Calculated properties

r2SCAN+rVV10 run on HBr adsorbed on GaAs(100)-(2×2), ending in As dimers with one H each, coverage 0.78 per nm², intact finished: shortest nonbonded distance from H of the adsorbed species to As of the substrate surface = 2.28 Å, largest Br-H bond length change upon adsorption = 0.049 Å